Calculations on N-on-O substitutional defect near the amorphous Al2O3/amorphous InGa3Zn2O8 heterointerface (site with 2 Al and 1 Ga neighbors in amorphous Al2O3, 1.8 Å away from interface 1) with DFT-HSE06 (remark: one site in one model; includes a wider rearrangement of the stack; this method missed its lab check; includes rebonding) yield a Franck–Condon (vertical) transition level from charge +1 to +2, above E_v of a-InGa3Zn2O8 of 0.12 eV, an energy gained by relaxing the defect in charge state +2 from the geometry of charge state +1 of 1.71 eV and a total mass-weighted displacement, +2/+1 of 5.9 amu^½ Å.
Calculations on In-on-Hf substitutional defect near the amorphous HfO2/amorphous InGa3Zn2O8 heterointerface (at a depth of 1.5 Å in amorphous HfO2 from interface 1, 5-fold coordinated by O) with DFT-HSE06 (remark: one site in one model; the glass itself may hold the carrier; this method missed its lab check) yield a Franck–Condon (vertical) transition level from charge 0 to -1, above E_v of a-InGa3Zn2O8 of 2.08 eV, an energy gained by relaxing the defect in charge state -1 from the geometry of charge state 0 of 1.35 eV and a total mass-weighted displacement, 0/-1 of 4.9 amu^½ Å.